Calculated properties

Compound  Symmetry  Case  Theory  Work function [eV]
SrCo2Al9  P6/mmm  (11-20) surface, no spin  r2SCAN  4.06